Computed values

Calculations on the (001) surface plane of Y4ScAs5 (space group I4/m, tetragonal) (8.5 Å film) with r2SCAN meta-GGA yield a surface energy of 0.7 J/m².
Calculations on the (010) surface plane of WGeAs (space group C2/m, monoclinic) (8.1 Å film) with r2SCAN meta-GGA yield a surface energy of 1.8 J/m².
With DFT-LDA, we obtain for the (010) surface plane of ZnP2 (space group Pna2_1, orthorhombic) (5.1 Å film) (remark: doubtful: it includes the strain energy of another functional's geometry) a surface energy of 1.2 J/m².
With HSEsol, we obtain for the (100) surface plane of Ir2Si (space group Pnma, orthorhombic) (5.3 Å film) (remark: doubtful: it includes the strain energy of another functional's geometry) a surface energy of 2.9 J/m².
With PET-OMat-S (machine-learned potential), we obtain for the (11-20) surface plane of Cu3Al4 (space group R3m, rhombohedral) (5.5 Å film) (remark: doubtful: the cells may differ in a second way, such as a distortion that only some of them made, so their differences needn't come from the stated change) a surface energy of 1.1 J/m².
With rev-vdW-DF2, we obtain for the (101) surface of Ti2VGe2 (space group P4/mbm) (9.3 Å film) (remark: doubtful: it includes the strain energy of another functional's geometry) a surface energy of 2.2 J/m².
Calculations on the (010) surface plane of La6C2N (space group C2/m, monoclinic) (5.5 Å film) with vdW-DF-C09 (remark: doubtful: it includes the strain energy of another functional's geometry) yield a surface energy of 1.2 J/m².
With r2SCAN+SOC, we obtain for the (110) surface of CaLa2Zn (space group P4mm) (10.3 Å film) a surface energy of 0.7 J/m².
With PET-MAD-S 1.6 (machine-learned potential), we obtain for the (0001) surface of Pt7Ag2 (space group P-31m) (6.9 Å film) a surface energy of 1.4 J/m².
With HSE06 hybrid DFT, we obtain for the (001) surface of HfB12 (space group Fm-3m) (11.0 Å film) (remark: doubtful: it includes the strain energy of another functional's geometry) a surface energy of 4.1 J/m².
Calculations on the (010) surface plane of PtNiCu2Al6 (space group Cm, monoclinic) (8.3 Å film) with MS0 (remark: doubtful: it includes the strain energy of another functional's geometry) yield a surface energy of 1.5 J/m².
Calculations on the (10-10) surface plane of Sc3IrGa5 (space group P-62m, hexagonal) (17.1 Å film) with r2SCAN meta-GGA yield a surface energy of 1.6 J/m².
Calculations on the (100) surface plane of Y3Cu2 (space group Cmmm, orthorhombic) (6.6 Å film) with DFT-LDA (remark: doubtful: it includes the strain energy of another functional's geometry) yield a surface energy of 1.3 J/m².
Calculations on the (110) surface of MgTi2Nb (space group P4/mmm) (11.7 Å film) with r2SCAN+SOC yield a surface energy of 1.8 J/m².
Calculations on the (010) surface plane of Sr3Au4Al2 (space group C2/m, monoclinic) (4.6 Å film) with DFT (PBEsol) yield a surface energy of 0.9 J/m².
With DFT-LDA, we obtain for the (010) surface of SrCaGa2 (space group Amm2) (8.2 Å film) (remark: doubtful: it includes the strain energy of another functional's geometry) a surface energy of 0.9 J/m².